DFT results

DFT-r2SCAN gives HfTi3Nb2N6 (space group P3m1) a density of electronic states g(E) within roughly 0.4 eV on either side of the Fermi level of 0.414 states/eV per atom.
DFT-r2SCAN gives intermetallic Au2CuSn3 (space group C2/m) (-1.2% biaxial strain in the (100) plane) a density of electronic states g(E) within roughly 0.4 eV on either side of the Fermi level of 0.348 states/eV per atom, an E_strained − E_unstrained of 2.904 meV/atom and a mean in-plane stress σ∥ (positive = tensile) of -1.677 GPa.